Fe1 Rh4 V1 Zn2 (space group P4/mmm, tetragonal) by DFT-r2SCAN -> D(E_F) 0.21 per eV per atom
Pd9 Te1 Ti2 (space group P4/mmm, tetragonal) by DFT-r2SCAN -> average QTAIM atomic volume of Ti 9.6 Å³, average QTAIM atomic volume of Pd 16.3 Å³, average QTAIM atomic volume of Te 20.2 Å³
Al2 Cr1 Ir2 Mn1 Ti2 (space group P4̄m2, tetragonal) by DFT-r2SCAN -> calculated minimum direct energy gap 0.56 eV, calculated energy gap including spin-orbit interaction 0.06 eV
Ce1 Cs1 N4 Re1 (space group P2₁/m, monoclinic) by r²SCAN + spin-orbit coupling -> SOC-induced valence-band spin splitting 0.00 meV, k-linear spin-splitting coefficient of the valence band 0.00 eV Å, magnitude of the conduction-band spin splitting 0.00 meV, k-linear conduction-band spin-splitting coefficient 0.00 eV Å
Cl6 In1 Na1 Pb1 (space group P3̄1c, trigonal) by r²SCAN+rVV10 shifted to the HSE06 gap -> index of refraction at 589 nm for light polarized perpendicular to the c-axis 1.94, refractive index at 589 nm for light polarized along c 1.92
LaMnNi4 (space group P-6m2) by DFT-r2SCAN -> magnetization M 0.83 Bohr magnetons per atom
MgHfPd2Bi2 (space group I-42d) by DFT-r2SCAN -> real part of the dielectric constant at a wavelength of 633 nm 14, imaginary part of the dielectric constant at a wavelength of 633 nm 18
La2 Pt1 Zn3 (space group Pmm2, orthorhombic) by DFT-r2SCAN -> energy width ΔE of the hyperbolic window 0.00 eV, average interband contribution to Im(ε) in the 800–2500 nm range 53
Ga5 Sc2 Zn1 (space group Pbam, orthorhombic) by DFT-r2SCAN -> absorption cross section per particle volume (C_abs/V) for a small sphere immersed in water, 400 to 700 nm 9.0 μm²/μm³, absorption cross section per particle volume (C_abs/V) for a small sphere immersed in water, 700 to 1350 nm 3.6 μm²/μm³
Fe3 Pt3 V2 (space group Pmmm, orthorhombic) by DFT-r2SCAN -> volume magnetization μ_0M 0.40 T, spin polarisation at the Fermi level -80 %
Sr4Pd (space group Pm-3m) by DFT-r2SCAN -> palladium electric field gradient (V_zz) 0.00 ×10²¹ V/m²
Al2 Ba2 Mg15 (space group R3̄m, rhombohedral) by DFT-r2SCAN -> elastic constant C11 72.7 GPa, elastic constant C12 18.5 GPa, elastic constant C13 11.1 GPa, elastic constant C33 85.3 GPa, elastic constant C44 28.2 GPa, elastic constant C14 0.8 GPa
Ag1 Cl6 Mn1 Tl2 (space group I4/m, tetragonal) by r²SCAN+U+rVV10 -> thallium electric field gradient (V_zz) -3.22 ×10²¹ V/m², quadrupole asymmetry parameter for thallium 0.01
Sc3TaO7 (space group Cmcm) by DFT-r2SCAN -> electron effective mass m_e* along the c direction 1.1 m_0, effective mass of electrons along the crystallographic a axis 1.6 m_0, electron effective mass along b 2.2 m_0
In5 Li2 (space group P4/mbm, tetragonal) by DFT-r2SCAN -> 5s-projected local density of states at the Fermi level per eV per indium atom 0.082, 5p-projected local density of states at the Fermi level per eV per indium atom 0.40
Ca1 Mg8 (space group I4/mmm, tetragonal) by DFT-r2SCAN -> 3d-projected local density of states at the Fermi level per eV per calcium atom 0.81
Hf1 O4 Sn1 (space group I4̄m2, tetragonal) by DFT-r2SCAN -> E_hull 75 meV/atom, cohesive energy of the solid 6.26 eV per atom, calculated density 7.20 g cm⁻³, formation energy with SOC -2.754 eV per atom
Ag3 Se6 Sn1 Y2 (space group C2/m, monoclinic) by DFT-r2SCAN -> average Bader charge of Ag 0.42 e, average Bader charge of Y 1.96 e, average Bader charge of Sn 1.09 e, average Bader charge of Se -1.05 e
Cu1 Rb2 Se4 Ta1 (space group Fddd, orthorhombic) by r²SCAN+rVV10 -> unsigned quadrupole coupling constant (QCC) of Cu 6.69 MHz, highest nuclear quadrupole resonance frequency of copper 3.46 MHz, tantalum electric field gradient (V_zz) -9.02 ×10²¹ V/m², quadrupole asymmetry parameter for tantalum 0.63, unsigned quadrupole coupling constant (QCC) of Ta 691 MHz, highest nuclear quadrupole resonance frequency of tantalum 142 MHz
Mn2 O6 Pa1 (space group I4/mmm, tetragonal) by DFT-HSE06 -> maximum absolute site-projected moment within Mn spheres 2.96 μB
As3 Ga1 La2 Pd4 (space group P4̄m2, tetragonal) by DFT-r2SCAN -> real part of the dielectric constant at a wavelength of 633 nm 0.10, imaginary part of the dielectric constant at a wavelength of 633 nm 12
Ca1 Sc3 Zn4 (space group P4/mmm, tetragonal) by DFT-r2SCAN -> number of electrons in occupied 3d states per Sc atom 2.2, occupied Sc 3d band centre relative to E_F -1.50 eV, number of electrons in occupied 3d states per Zn atom 9.9, occupied Zn 3d band centre relative to E_F -7.24 eV
Ba2SrGa2Si2 (space group Immm) by DFT-r2SCAN -> imaginary part of the dielectric constant due to interband transitions at 0.5 eV 5.5, imaginary part of the dielectric constant due to interband transitions at 0.75 eV 9.7, imaginary part of the dielectric constant due to interband transitions at 1 eV 12, imaginary part of the dielectric constant due to interband transitions at 1.25 eV 13, imaginary part of the dielectric constant due to interband transitions at 1.5 eV 12, imaginary part of the dielectric constant due to interband transitions at 2 eV 14
Ag3 C1 N3 O6 S1 (space group P1̄, triclinic) by DFT-r2SCAN -> number of electrons in occupied 3p states per S atom 4.3, VBM-referenced center of mass of the occupied S 3p partial DOS -3.90 eV, number of electrons in occupied 2p states per O atom 4.5, VBM-referenced center of mass of the occupied O 2p partial DOS -4.38 eV
Ni4 Pt1 Sc1 (space group F4̄3m, cubic) by DFT-r2SCAN -> average Bader charge of Sc 1.65 e, average Bader charge of Ni -0.18 e, average Bader charge of Pt -0.93 e
C12H15NO4 (space group P-1) by r²SCAN+rVV10 -> elastic constant C44 10.3 GPa, elastic constant C55 2.6 GPa, elastic constant C66 2.0 GPa, elastic constant C14 0.3 GPa, elastic constant C15 0.3 GPa, elastic constant C16 0.1 GPa
Sc2Mg3 (space group R-3m) by DFT-r2SCAN -> average QTAIM atomic volume of Sc 20.7 Å³, average QTAIM atomic volume of Mg 20.4 Å³
YCr3O9 (space group P1) by r²SCAN+U -> E_hull 114 meV/atom, calculated density 3.77 g cm⁻³
LaY2Pd (space group Cmcm) by DFT-r2SCAN -> 5d-projected local density of states at the Fermi level per eV per lanthanum atom 1.04, 4f-projected local density of states at the Fermi level per eV per lanthanum atom 0.092, 4d-projected local density of states at the Fermi level per eV per yttrium atom 0.92, 4d-projected local density of states at the Fermi level per eV per palladium atom 0.096
Ge6 Sc1 V6 (space group P6/mmm, hexagonal) by DFT-r2SCAN -> 3d-projected local density of states at the Fermi level per eV per scandium atom 0.13, 3d-projected local density of states at the Fermi level per eV per vanadium atom 0.40, 4s-projected local density of states at the Fermi level per eV per germanium atom 0.007, 4p-projected local density of states at the Fermi level per eV per germanium atom 0.063
Cr3 O8 Zn2 (space group P6₃mc, hexagonal) by DFT-HSE06 -> calculated minimum direct energy gap 1.97 eV
Zr3InN (space group Pmmm) by DFT-r2SCAN -> cell volume per atom 18.7 Å³/atom